A Zn atom (bonded to 3 O at 1.95 to 2.00 Å; 2.2 Å from the defect's centre; 1.5 Å into the amorphous InGaZn4O7 from the interface) at an O vacancy with added 2 H (charge +4; 0.5 Å into the amorphous InGaZn4O7 from the interface) in a stack of bilayer of a-HfO2 on top of a-InGaZn4O7 was studied in PBEsol ΔSCF on HSE06 geometries (remark: atoms' shifts narrowly missed their lab check; one small model of the interface; includes a wider rearrangement of the stack; an unsure alignment; atoms move off their sites; the passivant doesn't stay bonded at the defect; the defect has rebonded away from its first site), where its Zn 2p binding energy shift with respect to the same atom without the defect equals 0.69 eV, its Zn 2p ΔBE, initial-state part (with defect minus without, same atom) equals 0.70 eV and its Zn 2p ΔBE, final-state part (with defect minus without, same atom) equals -0.01 eV.